Within PET-OMat-S (machine-learned potential), Ti2PtSiGe (Cmmm) is found to have a total energy with respect to the Pmc21-ordered phase of 5.090 meV atom⁻¹.